First-principles data

With HSE06, we obtain for GaGe6As (I-42m) a calculated minimum direct energy gap of 0.58 eV, a D_calc of 5.20 g cm⁻³ and a decomposition energy ΔEd (compound minus competing phases) of 90 meV per atom.
With HSE06, we obtain for PbHfCl6 (#5) a calculated minimum direct energy gap of 5.06 eV and a calculated band-gap energy (incl. SOC) of 4.53 eV.
Calculations on lithium beryllium silicate (#82) with HSE06 yield a calculated minimum direct energy gap of 8.49 eV.
With HSE06, we obtain for PbBi6O12 (#2) a calculated minimum direct energy gap of 1.50 eV and a calculated band-gap energy (incl. SOC) of 1.41 eV.